Calculated properties

With r2SCAN+rVV10, we obtain for a surface Al atom (bonded to 3 N, and to N of the adsorbate; level with the adsorbate-free surface's top heavy atom) beside reacted SiH3(NiPr2) (split into C6H16NSi (on Al and N) and H (on Al)) on clean (10-10) surface of AlN (θ = 1.08 nm⁻²) (remark: other products may be lower) a shortest bond length Al-N of 1.79 Å, a longest bond length Al-N of 1.89 Å and a bond length Al-N (to the adsorbate) of 2.09 Å.
Calculations on the fcc Cu Σ5(210)[001] symmetric tilt grain boundary with substitutional Ta (1 Ta atom per 0.14 nm² of GB, loaded normal to the GB at 0 K, lateral dimensions fixed, 30-site bicrystal, minimum width 3.6 Å, GB spacing 12 Å, strain relative to the clean bicrystal length, tension positive) with r2SCAN meta-GGA yield a normal stress (at 0% strain) of -6.4 GPa, a normal stress (at 3% strain) of 0.7 GPa, a normal stress (at 6% strain) of 6.6 GPa, a normal stress (at 9% strain) of 11.4 GPa, a normal stress (at 12% strain) of 15.2 GPa and a normal stress (at 15% strain) of 18.0 GPa.
Calculations on a P-for-Si substitution adjacent to a Si vacancy defect in 4H-SiC [No. 186] (4H polytype, charge -3, Cs symmetry, local vibrational mode: the highest of 3 found about its light atoms, mainly a stretch of C-P) with RPBE at r2SCAN's lattice (remark: the defect has a further local mode, which wasn't calculated) yield a harmonic wavenumber of 1018 cm-1.
With ωB97M-V/SMD//B3LYP-D4, we obtain for the aqueous cleavage of the Al-N bond of AlCl2(H2O)-NH2 (a cluster model of AlN) by HF (3 further explicit waters, etchant at 1 mol/L, a path on which the metal first binds the new group) (remark: this method missed its lab check; includes the metal's uptake of water; the metal may hold too few waters) an electronic energy of the reactant complex relative to the separated reactants of -91.9 kJ/mol, an electronic energy of the first transition state relative to the separated reactants (Al-F forms) of -32.5 kJ/mol, an electronic energy of the intermediate relative to the separated reactants (with the bond whole and a new group other than water on the metal) of -116.3 kJ/mol, an electronic energy of the second transition state relative to the separated reactants (Al-N breaks and H transfer) of -50.5 kJ/mol and an electronic energy of the product complex relative to the separated reactants of -104.6 kJ/mol.
With HSE06-D3(BJ)//r2SCAN+rVV10, we obtain for the reaction PH3(g) → PH2* + H* (dissociative adsorption; PH2 goes to the Ga atom and H to the As atom) at two bonded surface atoms (bare Ga and bare As) on adsorbate-free GaAs(110) at an in-plane lattice strain of +3.0% (surface cell area 1.44 nm²) (remark: r2SCAN+rVV10 missed its lab check on barriers) an activation barrier (from the adsorbed state) of 1.34 eV, a transition-state energy (relative to the separated reactants) of 0.38 eV and a reverse barrier of 1.16 eV.
With r2SCAN+rVV10, we obtain for the band of the Zr-O stretch of O bonded to Hf and Zr (mixed with the antisymmetric Zr-O stretch of O bonded to Hf and three Zr; the lower in wavenumber of 2 such; one mode per cell) at the reacting site after the step O-H* + O-HfCl3* → (O)2HfCl2* + HCl (earlier: HfCl4 binds at O-H and loses Cl as HCl) on hydroxylated monoclinic ZrO2(-111), with 4.5 bridging OH per nm² (1.3 nm² cell) (remark: the product may have lower forms; less sure, as it couples to atoms that were held) a share of the named motion in the band of 59 %.
With optB88-vdW//rev-vdW-DF2, we obtain for Rh(100)-adsorbed Rh(CH3C(O)CHC(CH2)O)(C2H4)2 (remark: the same calculation in rev-vdW-DF2 missed its lab check; some starts fell apart, so it may be short-lived) a formation energy (against Rh(s), CH4(g), H2O(g) and H2(g)) of 6.88 eV.
Calculations on a Ga atom (bonded to 4 O; 3.09 Å from the defect) at an O vacancy (charge +2; the missing O was bonded to 3 In; nearest metals In at 2.5 Å, In at 2.6 Å, In at 2.9 Å, Ga at 3.1 Å and In at 3.2 Å) in amorphous In-Ga-O with In:Ga = 3:1 with LAK on r2SCAN geometries (remark: such values missed their lab check; a learned potential made the glass; includes a lasting rearrangement of the glass) yield a quadrupole coupling C_Q of ⁷¹Ga of 25.4 MHz.
With DFT (PBEsol), we obtain for a random distribution of Ru on the Ti sublattice of titanium silicide (TiSi2) [No. 70] (2.9 defects per 100 lattice sites, i.e. 9% of the Ti sublattice) a density of 4.40 g/cm³ and a volume change from the perfect crystal with as many sites (uncertain by 0.5 points or more) of -0.9 %.
Calculations on a 4-layer stack of GaS in AbbA CaaC AbbA BaaB stacking (sites lettered from the bottom, anions in capitals) with r2SCAN+rVV10 (remark: not checked against measurements) yield a mean electrostatic potential at layer 2's atoms minus layer 1's (from the bottom) of 16.9 mV, an electron transfer upward from layer 1 to layer 2 of -0.55 ×10¹² cm⁻², a mean electrostatic potential at layer 3's atoms minus layer 2's (from the bottom) of -10.6 mV, an electron transfer upward from layer 2 to layer 3 of 0.53 ×10¹² cm⁻², a mean electrostatic potential at layer 4's atoms minus layer 3's (from the bottom) of -6.1 mV and an electron transfer upward from layer 3 to layer 4 of 0.02 ×10¹² cm⁻².
With r2SCAN+rVV10//rev-vdW-DF2, we obtain for the surface reaction Al(C2H5)3* + ZrCl4* → Al(C2H5)3Cl* + ZrCl3* on Al-terminated D0_23-ZrAl3(110) (remark: the same calculation in rev-vdW-DF2 missed its lab check; further bonds break past the saddle) an activation barrier from the separately adsorbed reactants of 1.66 eV.
With HSE06 on r2SCAN geometries, we obtain for an In atom (neighbours O at 2.13, 2.13, 2.21, 2.22, 2.28 and 2.30 Å; nearest metal Zn at 2.87 Å; 4.97 Å from the defect) at an O vacancy with one H 2.0 Å away (charge 0; as H on metal; the missing O was bonded to 1 In, 1 Ga and 1 Zn; the metals nearest to the vacant site are Ga at 1.7 Å, In at 2.3 Å, Zn at 2.6 Å, Zn at 2.9 Å and Ga at 3.4 Å) in a-InGaZnO (In:Ga:Zn = 2:1:1) (remark: not checked against measurements; a learned potential made the glass; this method's Ga and In couplings were 30 to 70% too small in two measured radicals; the isotropic part lacks core polarization; this form is never the stable one in HSE06) an isotropic ¹¹⁵In hyperfine coupling of 79.4 MHz, a principal ¹¹⁵In hyperfine value (smallest in size) of 76.6 MHz, a principal ¹¹⁵In hyperfine value (middle in size) of 77.0 MHz and a principal ¹¹⁵In hyperfine value (largest in size) of 84.5 MHz.
Calculations on an O atom (bonded to 3 Ga; 3.41 Å from the defect) at an O vacancy (charge 0; the missing O was bonded to 2 Ga and 2 Zn; nearest metals Ga at 1.6 Å, Ga at 1.8 Å, Zn at 2.5 Å, Zn at 2.6 Å and Zn at 2.8 Å) in amorphous Ga-Zn-O with Ga:Zn = 2:1 with LAK on r2SCAN geometries (remark: such values missed their lab check; a learned potential made the glass) yield a quadrupole coupling C_Q of ¹⁷O of 5.27 MHz.
With transition-state theory on HSE06-D3(BJ)//r2SCAN+rVV10 with a CCSD(T) cluster correction, we obtain for the etch step (*O)2SiF2 + SF4(g) → (*O)SiF3 + *OSF3 (SF4 breaking the Si-O back bond; once the site has reacted with 1 HF) on amorphous SiO2 slab terminated with OH at an areal density of 4.1 nm⁻² (site: Si, initial bonds: F 1.57 Å, F 1.58 Å, O 1.59 Å, O 1.61 Å, bond broken: 1.61 Å, cell area: 1.45 nm²) (remark: r2SCAN+rVV10 missed its lab check on barriers; a higher saddle may lie on the way; a lower path may exist; one patch of a glass that a learned potential made; one site of one small amorphous model; the surface is metastable, as it has a lower form) a log10 of the rate of crossing the barrier in s⁻¹ (from the gas at 1 Torr, per free site, 25 °C) of -4.9, a log10 of the rate of crossing the barrier in s⁻¹ (from the gas at 1 Torr, per free site, 250 °C) of -2.6, a log10 of the rate of crossing the barrier in s⁻¹ (from the gas at 1 Torr, per free site, 600 °C) of -1.2, a log10 of the rate constant of crossing the barrier in s⁻¹ (from the adsorbed state, 25 °C) of -2.6, a log10 of the rate constant of crossing the barrier in s⁻¹ (from the adsorbed state, 250 °C) of 3.3 and a log10 of the rate constant of crossing the barrier in s⁻¹ (from the adsorbed state, 600 °C) of 6.4.
Calculations on Nb on Sr's site in cubic SrTiO3 [Pm-3m] with r2SCAN with HSE06 band edges (remark: less sure for a partly filled d or f shell; the host's gap is unsure) yield a transition level above valence band (+3/+2) of 2.93 eV and a transition level below conduction band (+3/+2) of 0.40 eV.
With LAK on r2SCAN geometries, we obtain for an O atom (bonded to 3 In and 1 Zn; 3.64 Å from the defect) at an O vacancy holding two H (charge +2; as one H on metal and a hydroxyl; the missing O was bonded to 2 In and 1 Zn; nearest metals In at 1.8 Å, Zn at 2.5 Å, Zn at 2.7 Å, In at 2.8 Å and Zn at 3.2 Å) in amorphous In-Ga-Zn oxide (In:Ga:Zn = 2:1:2) (remark: such values missed their lab check; a learned potential made the glass; the structure isn't a minimum in HSE06; includes a lasting rearrangement of the glass) a quadrupole coupling C_Q of ¹⁷O of 1.16 MHz.
Calculations on the reaction CF3C(O)CHC(CF)O* → CF2C(O)CHC(CF)O* + F* on Al/Cu-terminated η2-CuAl(001) (axes b < c < a) with r2SCAN+rVV10//rev-vdW-DF2 (remark: the same calculation in rev-vdW-DF2 missed its lab check) yield an activation barrier from the adsorbed reactant of 0.23 eV.
With HSE06 ΔSCF on r2SCAN+rVV10 geometries, we obtain for a Pt atom (in a molecule with no bond to the surface; bonded to 8 C) of intact adsorbed Pt(MeCp)Me3 on amorphous Al2O3 surface with OH at an areal density of 7.2 nm⁻² (θ = 0.90 nm⁻²) (remark: not checked against measurements; one small patch, and a learned potential made the glass; the surface is metastable, as it has a lower form; less sure for a transition metal in a compound) a core-level Pt 4f7/2 binding-energy shift (relative to Pt bonded to 8 C in gaseous Pt(MeCp)Me3) of -0.61 eV.
Calculations on a surface Ru atom (bonded to 4 H and 9 Ru, and to Si of the adsorbate; 0.3 Å above the adsorbate-free surface's top heavy atom; one of 2 alike) beside intact adsorbed SiH2(NHtBu)2 on Ru(0001) with 1 ML of H in fcc sites (θ = 0.63 nm⁻²) with PBEsol ΔSCF on r2SCAN+rVV10 geometries (remark: its lab check passed, but had no case like this; at best metastable, as a reacted form is lower) yield a core-level Ru 3d5/2 binding energy (from the Fermi level, calibrated to one measured line) of 279.90 eV and a core-level Ru 3d5/2 binding-energy shift (relative to the substrate's own line) of -0.09 eV.
Calculations on Ti-doped polar orthorhombic ZrO2 (Pca2₁) with Ti on 12.5% of cation sites ((001) film biaxially strained by 0%, one Zr28Ti4O64 SQS, P reversal in 32 f.u., lowest path found, path unconstrained) with DFT (PBEsol) (remark: not checked against measurements) yield a switching barrier of 19.4 meV per formula unit.
Calculations on a Ga atom (with a share of the trapped electrons; neighbours O at 1.91, 1.94 and 1.95 Å; nearest metal Ga at 2.43 Å; 1.55 Å from the defect) at an O vacancy with one H 2.9 Å away (charge -1; as H on metal; the missing O was bonded to 4 Ga; the metals nearest to the vacant site are Ga at 1.4 Å, Ga at 1.5 Å, Ga at 2.4 Å, Ga at 3.5 Å and Ga at 3.8 Å) in amorphous In-Ga oxide (In:Ga = 1:5) with HSE06 ΔSCF on r2SCAN geometries (remark: not checked against measurements; a learned potential made the glass; metals trap two of the electrons, and in HSE06 such forms are almost never as stable as charge +1; without the cell's charged background, about 0.2 eV higher per unit of positive charge) yield a core-level Ga 2p binding-energy shift (relative to its element's mean in the defect-free film) of -0.35 eV.
Calculations on a Fe-for-Ga substitution adjacent to a Zn-for-Ga substitution in β-Ga2O3 (charge -1, spin 5/2, on the Ga site with 4 O at a mean 1.84 Å and the Ga site with 6 O at a mean 2.00 Å, about C1 symmetry, nucleus: O with 2 Ga at 1.84 to 1.94 Å and 1 Fe at 1.97 Å, 1.97 Å from the atom with the most spin) with DD-PBE0 on HSE06 geometries yield an isotropic ¹⁷O hyperfine coupling a of -12.9 MHz, an axial ¹⁷O hyperfine coupling b (A∥ = a + 2b) of -2.51 MHz, a quadrupole coupling eQVzz/h of ¹⁷O of 4.35 MHz and a net spin on the atom (in its Voronoi cell) of 0.127 electrons.
With DD-RSH-CAM, we obtain for interstitial P in orthorhombic YF3 [Pnma] (remark: a lower state may be missing; the host's gap may be too wide; this method missed its lab check) a transition level above valence band (+3/+1) of 7.43 eV, a transition level below conduction band (+3/+1) of 6.09 eV, a transition level above valence band (+1/0) of 7.93 eV, a transition level below conduction band (+1/0) of 5.59 eV, a transition level above valence band (0/-1) of 8.54 eV and a transition level below conduction band (0/-1) of 4.97 eV.
With r2SCAN-D4/SMD//B3LYP-D4, we obtain for Hf-O bond breaking in the cluster Hf(OH)3-OZr(OH)3, modelling doped or mixed HfO2, by H2O2 in aqueous solution, the O-O bond of H2O2 kept intact (1 M etchant, 3 more waters treated explicitly, bond from the metal to the incoming group forms first) (remark: this method missed its lab check; includes the metal's uptake of water; the metal may hold too few waters; forms with a further bridge, which can be much lower, were left out) a Gibbs energy of the fourth transition state relative to the separated reactants (Hf-O breaks and H transfer, 25 °C) of -64.8 kJ/mol and a Gibbs energy of the product complex relative to the separated reactants (25 °C) of -84.2 kJ/mol.
Calculations on C at an interstitial site near the interface between (11-20)-oriented 4H-SiC and its SiO2 overlayer (depth 0.7 Å in 4H-SiC (interface 2), coordination 1C+3Si for q = +2, 1C+3Si for q = -2) with HSE06 hybrid DFT (remark: one site in one model; not converged with the cell's size; its depth differs with its charge; this method missed its lab check) yield a vertical level above valence band of 4H-SiC (charge +2 to +1) of 1.05 eV, a relaxation energy after the vertical transition (charge +2 to +1) of 0.78 eV and a mass-weighted displacement ΔQ between the charge states (+2/+1) of 1.8 amu^½ Å.
With r2SCAN + harmonic transition-state theory, we obtain for oxygen vacancy near the HfO2/Si(001) interface (1.0 Å into the amorphous HfO2 from interface 2, the lower (001) face of Si against HfO2, total charge +1, reaction: H in the O vacancy → the vacancy + H on a nearby anion) (remark: one path at one site in one model; only H's modes are counted; no tunnelling; not checked against measurements) a kinetic isotope effect on the forward rate, hydrogen over deuterium (at 125 °C) of 1.9, a kinetic isotope effect on the forward rate, hydrogen over deuterium (at 400 °C) of 1.6, a kinetic isotope effect on the reverse rate, hydrogen over deuterium (at 125 °C) of 4.4 and a kinetic isotope effect on the reverse rate, hydrogen over deuterium (at 400 °C) of 2.6.
Calculations on the first intermediate in the aqueous cleavage of the Si-Si bond of SiH2(NH2)-SiH3 (a cluster model of silicon-rich nitride) by HF (3 further explicit waters, etchant at 1 mol/L, associative path; at this point: adduct) with B3LYP-D4/C-PCM yield a Si-Si distance (bond to the leaving group) of 2.355 Å, a Si-F distance (new bond) of 1.786 Å and an angle between the new bond and the bond to the leaving group of 90 degrees.
With r2SCAN+rVV10, we obtain for the band of the O-C stretch of CH bonded to two C and O (mixed with the C-C stretch of CH3 bonded to C; one mode per cell) at the reacting site after the step O-AlMe(OiPr)* + H2O → O-Al(OH)(OiPr)* + CH4 (earlier: AlMe2(OiPr) monomer binds at O-H and loses Me as CH4) on a-InGaZnO4 with 6.9 surface OH sites per nm² (1.2 nm² supercell) (remark: one small patch, and a learned potential made the glass; the product may have lower forms) a mean length of the stretching bonds of 1.461 Å, a Cartesian force constant between the bond's two atoms (along the bond) of 13.6 eV/Å² and a share of the named motion in the band of 51 %.
Calculations on the acetic acid-assisted hydrolysis of the Si-N bond of SiF3-N(SiH3)2 (a cluster model of silicon nitride) in aqueous solution (plus 3 explicit H2O, etchant conc. 1 M, proceeding associatively) with ωB97M-V/SMD//B3LYP-D4 (remark: this method missed its lab check; ωB97M-V's Si-N barriers are far below those from measured etch rates) yield a Gibbs energy barrier at 25 °C (largest rise from the reactants or any minimum reached first) of 35.0 kJ/mol, a log10 of the Eyring rate per bond in s⁻¹ (25 °C, 1 mol/L of etchant) of 6.7 and a log10 of the second-order Eyring rate constant per bond in L mol⁻¹ s⁻¹ (25 °C, dilute limit) of 6.7.
With HSE06 hybrid DFT, we obtain for Mn on Ga's site next to interstitial F in wurtzite GaN [P63mc] (in its lowest form at each charge) (remark: not checked against measurements) a lowest principal value of the elastic dipole (positive if it expands the crystal) (charge -1, Fermi level at the valence band top) of 8.2 eV, a middle principal value of the elastic dipole (positive if it expands the crystal) (charge -1, Fermi level at the valence band top) of 11.2 eV and a highest principal value of the elastic dipole (positive if it expands the crystal) (charge -1, Fermi level at the valence band top) of 14.1 eV.
Calculations on the gas-phase abstraction Ru(cymene)(tmm) + F → Ru(cyclo[C(CH(CH3)2)CHCHC(CH2)CHCH])(tmm) + HF (cymene: p-cymene, tmm: trimethylenemethane) with PW6B95-D3(BJ)//ωB97X-D3(BJ) (remark: the same calculation in ωB97M-V missed its lab check on activation energies) yield an activation enthalpy at 298 K (from separated reactants, doublet path) of -166.3 kJ/mol.
Calculations on a Zn atom (bonded to 5 O; 2.88 Å from the defect) at an O vacancy (charge 0; the missing O was bonded to 3 In; nearest metals In at 1.5 Å, In at 1.9 Å, In at 2.7 Å, In at 2.8 Å and Zn at 2.9 Å) in amorphous In-Zn-O with In:Zn = 5:1 with LAK on r2SCAN geometries (remark: such values missed their lab check; a learned potential made the glass) yield a quadrupole coupling C_Q of ⁶⁷Zn of 17.9 MHz.